DFT results

Sc₄GeAs₂P (space group P2/m)
functional: DFT-r2SCAN
number of electrons in occupied 3d states per Sc atom: 1.8
barycentre of the filled part of the Sc 3d band referenced to the Fermi energy: -1.98 eV
number of electrons in occupied 4s states per Ge atom: 1.5
barycentre of the filled part of the Ge 4s band referenced to the Fermi energy: -7.89 eV
number of electrons in occupied 4p states per Ge atom: 3.2
barycentre of the filled part of the Ge 4p band referenced to the Fermi energy: -1.42 eV

Cu2Ag3Zn4 (space group C2/m)
functional: DFT-r2SCAN
wavelength of the dip in reflectivity: 430 nm
dip reflectivity R_dip: 51 %

KGe2Cl6 (space group C2/m)
functional: r2SCAN+rVV10
absolute value of the nuclear quadrupole coupling constant of germanium: 28.9 MHz
max. NQR freq. (Ge): 4.74 MHz

MoNpNiO₆ (space group P3̄1c)
functional: r2SCAN+U
site-resolved magnetic moment (Ni): -1.65 Bohr magnetons
site-resolved magnetic moment (Np): 1.38 Bohr magnetons
site-resolved magnetic moment (Mo): 1.04 Bohr magnetons
site-resolved magnetic moment (O): -0.12 Bohr magnetons

Li₇SbO₆ (space group R3)
functional: r2SCAN shifted to the HSE06 gap
static refractive index n(0): 1.70
optical dielectric constant: 2.89
real refractive index (589 nm): 1.72
static electronic birefringence: 0.018
refractive-index anisotropy at 589 nm: 0.020
Abbe's number: 50

Al₄CoSc₂Si₂ (space group I4/mmm)
functional: DFT-r2SCAN
density of states at the Fermi energy: 0.23 per eV per atom

C₈H₁₀Cl₂MnN₄O₂ (space group C2/c)
functional: r2SCAN+rVV10
hull distance: 200 meV per atom
cohesive energy per atom: 4.70 eV atom⁻¹
theoretical density: 1.86 g/cm3

SnAu₂Ca (space group Fm3̄m)
functional: DFT-r2SCAN
Im ε_inter at ħω = 3 eV: 4.5
Im ε_inter at ħω = 5 eV: 6.1

Ir₃MoZr₄ (space group I4/mmm)
functional: DFT-r2SCAN
bulk modulus K: 197 GPa

NbPtMgO₆ (space group P4₂nm)
functional: DFT-r2SCAN
formation energy per atom: -2.0 eV atom⁻¹

CuS₂O₇ (space group P1̄)
functional: r2SCAN+U
⟨q_Bader⟩(Cu): 1.43 e
⟨q_Bader⟩(S): 4.01 e
⟨q_Bader⟩(O): -1.35 e

Ga₂RhLa₅ (space group Pbam)
functional: DFT-r2SCAN
spectral width of the indefinite-permittivity range: 0.00 eV
average interband ε₂ between 800 and 2500 nm: 43

C₁₇H₁₇N₃O₄ (space group P1)
functional: r2SCAN+rVV10
distance between the nearest hydrogen and nitrogen atoms: 1.02 Å
distance between the nearest hydrogen and oxygen atoms: 1.04 Å
distance between the nearest carbon and hydrogen atoms: 1.08 Å
distance between the nearest carbon and oxygen atoms: 1.23 Å
shortest N–N bond length: 1.32 Å
distance between the nearest carbon and nitrogen atoms: 1.35 Å

Ti₂Cs₃Cl₉ (space group P6₃/mmc)
functional: r2SCAN+U+rVV10
zz component of the Ti electric-field-gradient tensor in its principal axis system: -8.28 ×10²¹ V/m²
titanium electric field gradient (EFG) asymmetry parameter: 0.00
absolute value of the nuclear quadrupole coupling constant of titanium: 49.4 MHz
max. NQR freq. (Ti): 10.6 MHz

C6H12ClNO3 (space group P21)
functional: DFT-r2SCAN
r2SCAN band gap without spin-orbit coupling: 5.08 eV

Fe₄VTi (space group F4̄3m)
functional: DFT-r2SCAN
Ti 3d projected DOS at the Fermi level (states/eV per Ti atom): 1.43
V 3d projected DOS at the Fermi level (states/eV per V atom): 1.65
Fe 3d projected DOS at the Fermi level (states/eV per Fe atom): 0.77